Computed values

Formula; System; Theory; Remark; Result
gas-phase reaction Si(NEt2)(OMe)3 → SiH(OMe)3 + EtN=CHMe; -; transition-state theory on ωB97M-V//PBE0-D3(BJ); not checked against measurements; "log10 of the high-pressure rate constant in s⁻¹ (200 °C) -21.2; log10 of the high-pressure rate constant in s⁻¹ (300 °C) -15.3; log10 of the high-pressure rate constant in s⁻¹ (400 °C) -11.0"
gas-phase dissociative ionization e⁻ + tBuF → tBu⁺ + F + 2 e⁻; parent molecule: tert-butyl fluoride; B2GP-PLYP-D3(BJ)//ωB97X-D3(BJ); this method's mean absolute error is over its lab check's limit; thermochemical threshold energy at 0 K 11.58 eV
one O-for-Si substitution 0.4 Å deep in ZrSi2(021) with Si termination; axes c < a < b, O relaxes off the site; RPBE on rescaled rev-vdW-DF2 geometries; the same calculation in rev-vdW-DF2 missed its lab check on pure metals; "substitution energy (O taken from gaseous H2O minus H2, Si returned to solid Si) -0.58 eV; segregation energy (from the like site 5.3 Å deep, negative if this site is favored) -2.80 eV"
a regular Hf-O bond near the interface of amorphous HfO2 on amorphous In2O3; 2.0 Å into the amorphous HfO2 from interface 1, total charge 0, reaction: among the atoms of Hf-O + HF, a step that breaks O-H and forms O-H; r2SCAN + transition-state theory with a kT/h prefactor; "one path at one site in one model; a more direct path may be much lower; not checked against measurements"; "log10 of the zero-point-corrected forward rate per second (at 125 °C) 4.2; log10 of the zero-point-corrected forward rate per second (at 400 °C) 8.0; log10 of the zero-point-corrected reverse rate per second (at 125 °C) 10.5; log10 of the zero-point-corrected reverse rate per second (at 400 °C) 11.7"